| Crystal | System | Method | Remark | Result |
|---|---|---|---|---|
| a-InGaZnO4 (low density, 5.24 g/cc) | O atom (bonded to 2 In, 1 Ga and 1 Zn; 3.04 Å from the defect) at interstitial H (charge -1; as a hydroxyl; nearest metals Ga at 2.5 Å, In at 2.6 Å, In at 2.9 Å, Ga at 2.9 Å and In at 3.0 Å) | LAK on r²SCAN geometries | such values missed their lab check; a learned potential made the glass; metals trap two of the electrons, and in HSE06 such forms are almost never as stable as charge +1; includes a lasting rearrangement of the glass | ¹⁷O NMR quadrupolar coupling parameter C_Q -2.68 MHz |
| amorphous Ga2O3 | O atom (neighbours Ga at 1.87 Å (which has 4 O), Ga at 1.90 Å (4 O), Ga at 1.92 Å (4 O); 2.81 Å from the defect) at an O vacancy (charge 0; the missing O was bonded to 3 Ga; nearest metals Ga at 1.5 Å, Ga at 1.6 Å, Ga at 2.2 Å, Ga at 3.4 Å and Ga at 3.5 Å) | LAK on r²SCAN geometries | such values missed their lab check; a learned potential made the glass | ¹⁷O NMR quadrupolar coupling parameter C_Q 5.51 MHz; electric field gradient asymmetry parameter 0.62 |
| amorphous 2:2:1 indium-gallium-zinc oxide | O atom (bonded to 2 In and 1 Ga; 3.85 Å from the defect) at interstitial H (charge +1; as a hydroxyl; nearest metals Ga at 2.3 Å, Ga at 2.5 Å, Zn at 2.6 Å, In at 2.7 Å and Zn at 3.2 Å) | HSE06 on r²SCAN geometries | such values missed their lab check; a learned potential made the glass | ¹⁷O NMR quadrupolar coupling parameter C_Q 3.84 MHz |
| amorphous 1:2:1 indium-gallium-zinc oxide | O atom (bonded to 2 In and 1 Ga at 1.83 to 2.11 Å), non-defective cell, melt-quench realization 1 | HSE06 on r²SCAN geometries | such values missed their lab check; a learned potential made the glass | ¹⁷O NMR quadrupolar coupling parameter C_Q 6.54 MHz |
| amorphous In-Ga-Zn oxide (In:Ga:Zn = 1:3:2) | O atom (bonded to 2 Ga and 1 Zn at 1.84 to 1.97 Å) (the lower in coupling of 2 such), defect-free, quenched sample 3 | HSE06 on r²SCAN geometries | such values missed their lab check; a learned potential made the glass | ¹⁷O NMR quadrupolar coupling parameter C_Q 4.45 MHz |
| amorphous 3:1:2 indium-gallium-zinc oxide | O atom (bonded to 3 In; 2.75 Å from the defect) at interstitial H (charge -1; as H on metal; nearest metals In at 1.8 Å, Zn at 1.8 Å, In at 2.8 Å, Zn at 2.8 Å and Zn at 3.0 Å) | r2SCAN meta-GGA | such values missed their lab check; a learned potential made the glass; usually not the lowest form at this charge; includes a lasting rearrangement of the glass | ¹⁷O NMR quadrupolar coupling parameter C_Q 4.98 MHz; electric field gradient asymmetry parameter 0.57 |
| amorphous In-Ga-O with In:Ga = 2:1 | O atom (bonded to 2 In and 2 Ga; 3.22 Å from the defect) at interstitial H (charge +1; as a hydroxyl; nearest metals In at 2.4 Å, In at 2.6 Å, In at 2.7 Å, In at 2.7 Å and Ga at 2.9 Å) | r2SCAN meta-GGA | such values missed their lab check; a learned potential made the glass | ¹⁷O NMR quadrupolar coupling parameter C_Q -1.99 MHz; electric field gradient asymmetry parameter 0.89 |
| amorphous In-Ga-O with In:Ga = 1:1 | O atom (bonded to 2 In and 1 Ga; 2.37 Å from the defect) at interstitial H (charge -1; as a hydroxyl; nearest metals In at 2.4 Å, Ga at 2.5 Å, In at 2.5 Å, In at 2.7 Å and Ga at 3.0 Å) | HSE06 on r²SCAN geometries | such values missed their lab check; a learned potential made the glass; metals trap two of the electrons, and in HSE06 such forms are almost never as stable as charge +1; includes a lasting rearrangement of the glass | ¹⁷O NMR quadrupolar coupling parameter C_Q 5.82 MHz |
| amorphous 2:1:2 indium-gallium-zinc oxide | O atom (bonded to 1 In, 2 Ga and 1 Zn; 2.99 Å from the defect) at an O vacancy (charge +2; the missing O was bonded to 2 Ga and 1 Zn; nearest metals Zn at 2.1 Å, Ga at 2.3 Å, Ga at 2.8 Å, Zn at 3.1 Å and In at 3.1 Å) | r2SCAN meta-GGA | such values missed their lab check; a learned potential made the glass | ¹⁷O NMR quadrupolar coupling parameter C_Q -2.38 MHz; electric field gradient asymmetry parameter 0.88 |